Computed values

Formula & Space group & Case & Method & Remark & Result & experimental value \\
\hline
gallium scandium aluminum nitride (GaSc$_4$Al$_2$N$_7$) & I4mm & - & GGA-PBE & - & average electron effective mass 0.24 m_e & - \\
cobalt tin sulfide (Co$_3$Sn$_2$S$_2$) & R$\bar{3}$m & biaxially strained by +1% in the (0001) plane & HSE & - & total magnetic moment per atom 0.1 μB/atom & unstrained Co3Sn2S2 (shandite, R-3m): saturation moment per atom = 0.124 μB (single crystal) \\
Ge$_3$Si$_{11}$ & R3m & [0001] axis strained uniaxially by -0.5% & revTPSS & - & atomic volume 21 Å3/atom & - \\
BSb & - & sheet, both in-plane lattice constants changed by +2.4% & GGA-PBE & - & strain energy E$_s$ 25.18 meV per atom; avg. in-plane σ$_{2D}$ (tension > 0) 2.638 N/m & - \\
gadolinium yttrium nitride (GdYN$_2$) & P$\bar{6}$m2 & - & PET-OMat-S (machine-learned potential) & - & elastic modulus C$_{44}$ 82.28 GPa & - \\
potassium copper antimonide (K$_5$CuSb$_2$) & R$\bar{3}$m & biaxially strained by -2.4% in the (0001) plane & GGA-PBEsol & - & lowest zone-center optical phonon frequency (negative if imaginary) 40.62 cm-1 & - \\
tungsten molybdenum telluride (WMoTe$_4$) & - & sheet & rev-vdW-DF2 & - & computed VBM–CBM gap 1.2 eV & - \\
rock-salt GaN & - & - & DFT-LDA & - & bulk modulus K 244 GPa & bulk modulus = 208 GPa (NaCl type, bulk material, high-pressure phase, high-pressure X-ray diffraction) \\
monoclinic Cd$_3$TeO$_6$ & - & biaxially strained by -1.5% in the (010) plane & GGA-PBEsol & - & harmonic average of the effective mass of holes over crystal directions 1.513 m_e; strain energy E$_s$ 3.704 meV per atom; mean in-plane stress (negative in compression) -2.998 GPa & - \\
Pt2Si & P-62m & +3% uniaxial strain along [1-100] & GGA-PBEsol & - & lattice constant a 6.618 angstrom; lattice parameter c 3.499 angstrom; mass per unit volume 16.05 g/cc; mean distance to the closest neighbouring atom 2.413 angstrom; minimum first-shell distance around Si 2.357 angstrom; d$_{max}$ from Si to its first coordination shell 2.551 angstrom & unstrained Pt2Si (β, Fe2P type, P-62m): a = 6.54, c = 3.606 Å, density = 16.271 g/cm³ (X-ray density) \\
TaNbMo2Ir4Si4 & Pm & - & GGA-PBEsol & - & atomic volume 14 Å3/atom & - \\
aluminum tantalum oxide (AlTaO$_4$) & P$\bar{4}$m2 & at 3 GPa & GW (G0W0@LDA) & - & computed minimum direct energy gap 4.970 eV & - \\
α-PbF$_2$ & - & +3.6% (001) biaxial strain, out-of-plane dimension fixed & GGA-PBEsol & - & harmonic average of the effective mass of holes over crystal directions 2.104 m_e; strain energy E$_s$ 10.81 meV per atom; mean in-plane stress (negative in compression) 3.427 GPa & - \\
AlBPSb & R3m & - & PBEsol+D3(BJ) & - & atomic volume 19 Å3/atom & - \\
cobalt hafnium zirconium silicide (Co$_4$HfZrSi$_4$) & C2/m & [100] axis strained uniaxially by -3% & GGA-PBE & - & DOS within ~0.2 eV of E$_F$ 0.561 states/eV per atom & - \\
molybdenum sulfide (MoS$_2$) & - & sheet & GGA-PBEsol & - & electron affinity 4.2 eV & - \\
SiGe$_2$N$_4$ & P2$_1$/m & biaxially strained by +1.5% in the (001) plane & r²SCAN & - & strain energy E$_s$ 6.228 meV per atom; mean in-plane stress (negative in compression) 5.887 GPa & - \\
NaCuH$_2$S$_2$ & Pccm & - & PET-OMat-S (machine-learned potential) & - & atomic volume 17 Å3/atom & - \\
GeSc$_2$Se$_4$ & - & sheet, both in-plane lattice constants changed by +0.75% & rev-vdW-DF2 & - & strain energy E$_s$ 0.812 meV per atom; avg. in-plane σ$_{2D}$ (tension > 0) 1.040 N/m & - \\
tin zinc oxide (SnZnO$_2$) & Pm & at 0.5 GPa & rev-vdW-DF2 & - & d$_{max}$ from O to its first coordination shell 2.137 angstrom; volumetric change -2.968 % & - \\
TiSiC$_2$ & P3m1 & - & PBEsol0 & - & computed minimum direct energy gap 2.145 eV & - \\
Ba2TiSnO6 & Fm-3m & - & SevenNet-l3i5 (machine-learned potential) & without LO-TO splitting & ω$_{max}$(Γ) 727 cm-1 & - \\
Ni$_3$Ag$_3$Sn$_2$ intermetallic & Pm & - & PET-OMat-S (machine-learned potential) & - & atomic volume 16 Å3/atom & - \\
hexagonal BN & - & [11$\bar{2}$0] axis strained uniaxially by +0.8% & GGA-PBEsol & - & computed VBM–CBM gap 3.4 eV & unstrained BN (hexagonal, P63/mmc): band gap = 6.0 eV \\